Crystal & Symmetry & System & Method & Result \\
\hline
Na$_{2}$ScInCl$_{6}$ & R3 & R3 order with 50% unlike pairs & r²SCAN & m$_{h}$* (harmonic average over directions) 3.137 m0 \\
Sr$_{3}$WO$_{6}$ & C2/m & +1% biaxial strain in the (010) plane & r²SCAN & m$_{e}$* 0.99 m0 \\